First-principles data

GGA-PBEsol predicts that IrCo3Ni4 (C2/m) has a DOS near E_F (about ±0.4 eV) of 1.238 states/eV per atom, a degree of spin polarisation around E_F of -49.59 % and a maximum site-projected spin moment of 1.736 Bohr magnetons.
TM predicts that the (001) surface of WRh3 (Pmmn) (14.2 Å film) has a theoretical energy band gap of 0.00 eV.